DFT results

HSE06 (relaxed in HSE06) gives oxygen interstitial defect in amorphous In-Ga-Zn oxide of metal composition In:Ga:Zn = 4:1:1 (remark: a learned potential made the glass; not checked against measurements, and a related check on crystals missed) a site-to-site standard deviation of the effective correlation energy U of 0.33 eV.